crystal	space group	method	remark	ΔE_mix vs. C2/m Y4Te3S4 and C2/m Y4Te3Se4 [meV atom⁻¹]
Y4Te3Se3S	C2	GGA-PBEsol	doubtful: the cell and its end members may not have kept one structure	6.880